DFT results

- Mg4AsBr3Cl2 (P31m, trigonal), Se_Br, 1 in 9: LAK calculated energy separation between the highest filled and lowest empty states 1.338 eV
- Na2HCl (R-3m), (11-20) surface, 5.6 Å film: HSE06@PBE valence band maximum below the vacuum level 5.35 eV